DFT results

Task: estimate the HSE06 on r²SCAN geometries result for an O atom (bonded to 1 In and 2 Ga; 3.76 Å from the defect) at interstitial H (charge -1; as a hydroxyl; nearest metals Zn at 2.5 Å, In at 2.7 Å, Zn at 2.7 Å, In at 3.0 Å and Ga at 3.1 Å) in amorphous In-Ga-Zn-O (In:Ga:Zn = 2:2:1) (remark: such values missed their lab check; a learned potential made the glass; metals trap two of the electrons, and in HSE06 such forms are almost never as stable as charge +1).
Answer: ¹⁷O quadrupole coupling constant (C_Q) 5.27 MHz

Task: estimate the HSE06 hybrid DFT result for oxygen vacancy in amorphous indium–gallium–zinc oxide (In:Ga:Zn atomic ratio 4:2:3) (23 sampled sites that can trap electrons, Fermi level at the conduction band minimum) (remark: a learned potential made the glass; not checked against measurements).
Answer: share of sites most stable in charge state +2 70 % and share of sites most stable in charge state 0 30 %

Task: estimate the PBE0-D3(BJ) result for the gas-phase reaction SeHCl → SeH + Cl.
Answer: BDE_298 252.8 kJ/mol and entropy change of the reaction at 298 K and 1 bar 106 J/(mol K)

Q: What does r²SCAN with semicore states give for an O atom (bonded to 2 In and 1 Ga at 1.87 to 2.17 Å) in low-density a-InGaZnO4 model with ρ = 5.53 g·cm⁻³ (defect-free, quenched sample 4) (remark: such values missed their lab check; a learned potential made the glass)?
A: The ¹⁷O quadrupole coupling constant (C_Q) is 3.21 MHz.

Q: What does HISS give for a Zr vacancy in monoclinic ZrO2 (net spin 0 μB at charge -2 and 1 μB at charge -3, in a metastable form at charge -2) (remark: one charge is never the lowest (negative U); a lower electronic state was found; one vibration describes it poorly; the host also self-traps holes; such barriers missed their lab check, and real ones can be far lower)?
A: The classical activation energy for hole capture at charge -3, from the CC diagram is 0.19 eV.

Q: What does rev-vdW-DF2 give for AlMe2(OiPr) adsorbed on Ru(0001), with a quarter layer of O in hcp hollows (2×2) (coverage 0.99 per nm², intact) (remark: not checked against measurements; counts from the monomer, though the vapour can be largely dimers)?
A: The adsorption energy, defined as E(adsorbate/surface) − E(surface) − E(free adsorbate) is -2.15 eV.

Q: What does transition-state theory on optB88-vdW//r²SCAN+rVV10 give for the reaction O-H* + Ru(dmbd)(CO)3 → O-Ru(CO)3(dmbd·H)* (Ru(dmbd)(CO)3 = tricarbonyl(2,3-dimethylbutadiene)ruthenium) at a full inhibitor layer of butylphosphonic acid (bound by BuPO3H2 + OH* → PC4H10O3* + H2O; 3.4 per nm²), less one molecule per cell, on amorphous SiO2 surface with an OH density of 4.1 nm⁻² (1.45 nm² cell, gas at 10 Pa) (remark: not checked against measurements; an unconfirmed saddle; one patch of a glass that a learned potential made; the product can fall back, so it assumes a further step that takes 1 s; the slab has a lower form; with estimated vibrations)?
A: The log₁₀ of the net reaction rate per surface site (s⁻¹) at 150 °C, side reactions ignored is -13.1, the log₁₀ of the net reaction rate per surface site (s⁻¹) at 250 °C, side reactions ignored is -13.3 and the log₁₀ of the net reaction rate per surface site (s⁻¹) at 350 °C, side reactions ignored is -13.4.

Q: What does HSE06+rVV10 on r²SCAN+rVV10 geometries give for Sb/1T-HfS2 monolayer with one upper-face S monovacancy (one Sb atom, no substrate) (remark: the same calculation in r2SCAN+rVV10 missed its lab check; may not be converged)?
A: The E_sheet + E_free atom − E_sheet+atom at the most stable site is 3.64 eV, the penetration transition-state energy vs. free atom is 1.11 eV, the energy at the global minimum site vs. adatom on the pristine sheet is -3.05 eV and the energy relative to an adatom on the pristine sheet at the transition state for passing through is 1.70 eV.

Task: estimate the r²SCAN+rVV10//rev-vdW-DF2 result for HCl adsorbed on Si-terminated Mo5Si3(110) (remark: the same calculation in rev-vdW-DF2 missed its lab check).
Answer: energy of adsorption (negative = exothermic) -0.24 eV

Q: What does HSE06-D3(BJ)//r²SCAN+rVV10 give for the etch step *Hf + *OH + HF(g) + H2O(g) → *Hf-F + H2O(g) + H2O(g) (HF turning OH into H2O, with H2O as the proton's relay) on aminated monoclinic HfO2(001), with 3.8 bridging NH2 and 3.8 bridging OH per nm² (1.06 nm² cell) (remark: not checked against measurements; the surface is metastable, as it has a lower form)?
A: The total adsorption energy of both molecules before reaction, negative if bound is -1.04 eV.

Q: What does transition-state theory on rev-vdW-DF2//r²SCAN+rVV10 give for MoCl5 adsorbed on a full inhibitor layer of 1-hexene (bound by BuCHCH2 → C6H11* + ½ H2; 3.4 per nm²), less one molecule per cell, on clean (110) facet of W (1.48 nm² cell, gas at 10 Pa) (remark: not checked against measurements; with estimated vibrations)?
A: The log10 θ_mol,eq (fractional, non-reactive) at 400 °C is 0.0.

Task: estimate the r²SCAN+rVV10 with HSE06 band edges result for C on the Bi site in alpha-Bi2Te3 (remark: spin-orbit coupling matters here, and is left out; this method missed its lab check).
Answer: E(−/0) - E_VBM 0.67 eV and E_CBM - E(−/0) 0.18 eV

Q: What does PBEsol + non-self-consistent spin-orbit coupling on rescaled r²SCAN geometries give for a free-standing 4.97 nm thick (0001) film of Os (P63/mmc) (23 atomic layers, 300 K, current along [1-100]) (remark: not checked against measurements)?
A: The width-normalized ballistic conductance is 72.7 G₀/nm, the area-specific ballistic conductance G_bal/A is 1.14 ×10¹⁵ S/m², the (G_bal/A)/(G_bal/A)_bulk is 1.04 and the conductivity relative to bulk at the same constant relaxation time is 0.971.

Task: estimate the transition-state theory with Eckart tunneling on CCSD(T)//ωB97X-D3(BJ) result for the gas-phase oxidative addition of H2O to IrCl(CO)3 to form IrH(OH)Cl(CO)3 (remark: the same calculation in ωB97M-V missed its lab check on rates; may be far slower at low pressure; its basis overbinds saddles with such heavy atoms, so the barrier is probably too low).
Answer: log10 of the high-pressure-limit rate constant (cm³ molecule⁻¹ s⁻¹) at 100 °C -38.9, log10 of the high-pressure-limit rate constant (cm³ molecule⁻¹ s⁻¹) at 200 °C -33.6, log10 of the high-pressure-limit rate constant (cm³ molecule⁻¹ s⁻¹) at 300 °C -30.1 and log10 of the high-pressure-limit rate constant (cm³ molecule⁻¹ s⁻¹) at 400 °C -27.5

Q: What does r²SCAN+rVV10 give for the clean Cu(100) surface after uptake of 11.8 Br atoms/nm² (1.01 nm² cell) (remark: a rebuilt layer, which a real surface needn't reach; from a provisional projection)?
A: The ⟨ICOHP⟩ of intact Cu–Cu back bonds, before modification, surface Cu sites taking up 2 added Br is -0.89 eV and the final-state average ICOHP of the unbroken back bonds to Cu of surface Cu atoms having 2 added Br neighbours is -0.80 eV.

Task: estimate the DFT-LDA result for wurtzite GaN alloyed with B at 8.33% of the cation sites ((0001) film at +3% biaxial strain, one quasi-random Ga44B4N48 cell) (remark: not checked against measurements).
Answer: static k value perpendicular to the c-axis at fixed strain 10.99 and static dielectric constant along c at fixed strain 11.23

Q: What does HISS give for the oxygen vacancy complexed with 2 H in the vicinity of the interface of amorphous Al2O3 with bixbyite-type In2O3(001) (5.2 Å into the amorphous Al2O3 from interface 1) (remark: one site in one model; a nearby site is lower; a lower state of another sort isn't counted; a lower structure may be missing; the passivant doesn't stay bonded at the defect; includes a wider rearrangement of the stack; not checked against measurements)?
A: The defect passivation energy for atom exchange with H2 molecules at a mid-gap Fermi level in bixbyite-type In2O3 (negative when exothermic) is -4.20 eV.

Task: estimate the PBEsol on r²SCAN+rVV10 geometries result for rutile TiO2 with 1 C for Ti in 8 formula units (stress-free, space group Cm, the ideal rutile cell's axes a ≤ b) (remark: not checked against measurements).
Answer: average Born effective charge of Ti along the a axis 5.32 e, average Ti Born charge Z* parallel to b 5.69 e, mean titanium Born dynamical charge along c 7.07 e, average Born effective charge of C along the a axis 3.72 e, average C Born charge Z* parallel to b 0.77 e and mean carbon Born dynamical charge along c 3.99 e

Task: estimate the rev-vdW-DF2//r²SCAN+rVV10 result for the etch step *Ta + *OH + HF(g) → *Ta-F + H2O(g) (HF turning OH into H2O) on OH-terminated amorphous Ta2O5 (4.7 OH nm⁻²) (at a site with one Ta that starts bonded to O at 1.88, O at 1.93, O at 1.98, O at 2.01, O at 2.02 and O at 2.14 Å, 1.27 nm² cell) (remark: not checked against measurements; a higher saddle may lie on the way; one patch of a glass that a learned potential made; the saddle covers only a later part of the step; the saddle covers only part of the step; the surface is metastable, as it has a lower form).
Answer: E(TS) − E(adsorbed products) 0.29 eV

Q: What does LAK ΔSCF on r²SCAN geometries give for the nearest metal to an H on metal at an O vacancy holding one H (charge +1) in amorphous In-Ga-Zn-O (In:Ga:Zn = 5:1:6) (remark: not checked against measurements; a learned potential made the glass; without the cell's charged background, about 0.2 eV higher per unit of positive charge)?
A: The mean Ga 2p core-level binding-energy shift over 4 Ga sites (relative to the Ga mean in the defect-free film) is 0.32 eV, the Ga 2p BE shift vs. the defect-free film's Ga mean (lowest of 4 Ga sites) is 0.13 eV, the Ga 2p BE shift vs. the defect-free film's Ga mean (highest of 4 sites occupied by Ga) is 0.51 eV, the mean In 3d core-level binding-energy shift over 4 In sites (relative to the In mean in the defect-free film) is 0.20 eV, the In 3d BE shift vs. the defect-free film's In mean (lowest of 4 In sites) is 0.10 eV and the In 3d BE shift vs. the defect-free film's In mean (highest of 4 sites occupied by In) is 0.36 eV.

Task: estimate the r²SCAN ΔSCF on r²SCAN+rVV10 geometries result for an F atom (bonded to Al of the surface; one of 2 alike) of reacted SF6 (split into F3S (on Ni) and 3 × F (on Al)) on pristine NiAl (110) facet (coverage 1.08 per nm²) (remark: not checked against measurements; other products may be lower).
Answer: F 1s binding energy plus the adsorbate-free surface's work function minus the 1s binding energy of F bonded to S in gaseous SF6 -6.58 eV, initial-state term of ΔE_B(F 1s) relative to F attached to S in SF6 gas, after adding the work function Φ of the adsorbate-free surface -3.31 eV and final-state contribution to the F 1s core-level shift relative to F bonded to S in gas-phase SF6, with the work function of the adsorbate-free surface added -3.27 eV

Q: What does DFT (PBEsol) give for tetragonal MoSi2 (I4/mmm, No. 139) (C11b structure, in shear on (011) along [100], other stresses relaxed)?
A: The Cauchy shear stress at 1.4% shear strain is 2.82 GPa, the Cauchy shear stress at 3.5% shear strain is 7.02 GPa, the Cauchy shear stress at 7% shear strain is 13.8 GPa, the Cauchy shear stress at 10.5% shear strain is 19.9 GPa and the Cauchy shear stress at 14% shear strain is 24.8 GPa.

Task: estimate the r2SCAN meta-GGA result for an In atom (bonded to 5 O; 3.13 Å from the defect) at interstitial H (charge +1; as a hydroxyl; nearest metals In at 2.4 Å, In at 2.6 Å, In at 2.7 Å, Zn at 2.7 Å and In at 3.1 Å) in amorphous In-Ga-Zn-O (In:Ga:Zn = 4:1:1) (remark: such values missed their lab check, which had only other elements; a learned potential made the glass).
Answer: ¹¹⁵In nuclear quadrupole coupling constant (C_Q) 314 MHz and η (EFG) 0.70

Task: estimate the rev-vdW-DF2 result for SiH3CH3 adspecies on the Si termination of CoSi2(111).
Answer: C–H bond distance in the adsorbate 1.10 angstrom, C–Si bond distance in the adsorbate 1.88 angstrom and longest intra-adsorbate Si-H bond length 1.50 angstrom